Calculated properties

| Compound | Symmetry | Functional | Result |
|---|---|---|---|
| trigonal Y5N4 | P-3m1 | r2SCAN | bulk modulus 124 GPa |
| orthorhombic ScTi2Pb | Cmcm | r2SCAN | shear modulus 36 GPa; Young's modulus 94 GPa |